Computed values

We ran GGA-PBEsol on Ba2AuAs (Fm-3m) and found that its bulk modulus B is 41 GPa.
We ran AM05+SOC on LaCe5CoSn2 (Amm2) and found that its net magnetic moment μ is 0.04 Bohr magnetons per atom.
When Bi incorporated on the Ge sublattice in α-quartz GeO2 (1 in 9) is calculated with optB88-vdW (remark: doubtful: it includes the strain energy of another functional's geometry), the substitution energy is 3.22 eV.
We ran r2SCAN meta-GGA on a (010)-cut slab of Y2NiGe (about 8 Å thick (on the ordered crystal's own axes)) and found that its WF is 3.22 eV.
When the (11-20) face of Nb2CN (P63/mmc) (4.7 Å film) is calculated with r2SCAN meta-GGA, the avg. NN distance r_NN is 2.103 angstrom, the slab thickness d between the centres of the outermost atoms is 3.076 angstrom and the shortest interatomic contact is 2.066 angstrom.
We ran GGA-PBEsol on a neutral missing Yb atom in YbP (Fm-3m) (32-atom cell, Yb-rich) and found that its formation energy E_f is 6.03 eV.
When MgZn2P2 (P-3m1) is calculated with HISS, the calculated bandgap is 1.49 eV.
We ran HISS on Ga2AlN2P (Imm2) and found that its calculated bandgap is 1.57 eV.